Cs2TeI3Cl3 (#42)
functional: DFT-r2SCAN
remark: doubtful: the cell and its end members may not have kept one structure
alloy formation enthalpy from the Fm-3m parent compounds Cs2TeI6 and Cs2TeCl6: 25.23 meV/atom